We ran r2SCAN+rVV10 on a 6-atom Al nanocluster on a bare rutile TiO2(110) support (remark: depends on the slab's thickness; this method missed its lab check; reactions weren't searched for, so a lower one may exist) and found that its energy of a form that breaks surface bonds, relative to the lowest intact form is -2.50 eV.
We ran r2SCAN+rVV10 on a 3-atom Fe cluster on the hydroxylated m-HfO2 (-111) surface, with terminal and bridging OH coverages of 2.3 and 2.3 nm⁻² (remark: this method missed its lab check; reactions weren't searched for, so a lower one may exist) and found that its energy of a form that breaks surface bonds, relative to the lowest intact form is -1.07 eV.
When Re_5/GaAs(110) (clean surface) is calculated with r2SCAN+rVV10 (remark: this method missed its lab check; reactions weren't searched for, so a lower one may exist), the energy of a form that breaks surface bonds, relative to the lowest intact form is -4.21 eV.
We ran r2SCAN+rVV10 on 3-atom Ta nanocluster on bare Si-Co-Si-terminated CoSi2(111) (remark: this method missed its lab check; reactions weren't searched for, so a lower one may exist) and found that its energy of a form that breaks surface bonds, relative to the lowest intact form is -1.35 eV.